Computed values

| Crystal | Space group | Theory | Volume [Å3/atom] |
|---|---|---|---|
| B2 IrAl | Pm-3m, cubic | BLYP | 14.2 |